[r²SCAN+rVV10] RbVP2S7 (space group C2): density = 2.68 g/cm³, energy above competing phases = -27 meV/atom, cohesive energy = 3.89 eV/atom
[an optimally tuned hybrid (PBE-based, with a spin-orbit correction)] Ag2SrSiS4 (space group I-42m): calculated excess of the least direct gap over the band gap, by the optimally tuned hybrid = 0.59 eV
[r²SCAN+D4] (PCl4)(SO3Cl) (space group R3): volume = 24.0 Å³/atom
[r²SCAN] BaV3S6 (space group P-1): net magnetic moment = 0.50 μB/atom
[r²SCAN+U+rVV10] NH4VCl4 (space group I41/a): formation energy = -0.97 eV/atom
[an optimally tuned hybrid (PBE-based, with a spin-orbit correction)] W3Se2Br12 (space group C2/m): calculated excess of the least direct gap over the band gap, by the optimally tuned hybrid = 0.03 eV
[B3LYP] Li3Ni2O2F3 (space group I4/mmm): volume = 8.9 Å³/atom
[r²SCAN] Mg3IrO6 (space group R3): volume = 10.4 Å³/atom
[r²SCAN+rVV10] LuWN3 (space group R3c): net magnetic moment = 0.00 μB/atom
[r²SCAN] cubic CsK2Sb: calculated least direct gap = 1.60 eV; vs observed: band gap 1.0 eV (cubic, AlCu2Mn type, p-type)
[r²SCAN+rVV10] CsMoO2F3 (space group Imm2): density = 4.38 g/cm³, energy above competing phases = 139 meV/atom, cohesive energy = 4.76 eV/atom; vs observed: CsMoO2F3 (phase not stated): density 4.19 g/cm³ (powder, direct density measurement)
[r²SCANh] Cs2TeS3 (space group Pnma): formation energy = -0.89 eV/atom
[r²SCAN+D4] SiPNH6 (space group P-1): formation energy = -0.12 eV/atom
[HSE06] TlLaCu2O4 (space group P4/mmm): calculated least direct gap = 2.39 eV
[HSE06] Ba3SnS4 (space group Pm-3m): calculated band gap = 1.40 eV
[r²SCAN] ThHfN3 (space group Cmce): density = 9.67 g/cm³, energy above competing phases = 283 meV/atom, cohesive energy = 6.81 eV/atom
[r²SCAN+rVV10] Ga(SO4)F (space group P1): net magnetic moment = 0.00 μB/atom
[r²SCAN] NiPdGe (space group P4/nmm): energy given off on taking up solid S = 0.55 eV per atom
[PBE] Mn3Nb6O11 (space group P-3m1): density = 6.05 g/cm³, energy above competing phases = 82 meV/atom, cohesive energy = 6.42 eV/atom
[PBE] Bi2BrCl5 (space group Cm): density = 3.36 g/cm³, energy above competing phases = 39 meV/atom, cohesive energy = 2.66 eV/atom
[r²SCAN] BaAg5 (space group P6/mmm): calculated band gap = 0.00 eV
[r²SCAN] alpha-TiNBr: formation energy = -1.62 eV/atom
[r²SCAN+rVV10] LaZnNS (space group Cmc21): calculated band gap = 1.54 eV
[r²SCAN+rVV10] Ba2YbI6 (space group P-62m): formation energy = -1.94 eV/atom